DFT results

EAM (force field) predicts that Pt2Pd3Cu [P4/mmm] (+1.6% uniaxial strain along [100]) has a strain energy Es of 1.779 meV/atom and an axial stress under uniaxial loading (tensile positive) of 2.400 GPa.